cristobalite SiO$_{2}$ in P4$_{1}$2$_{1}$2 | DFT-LDA (remark: doubtful: it includes the strain energy of another functional's geometry) | ΔE relative to C2221: -1.79 meV atom⁻¹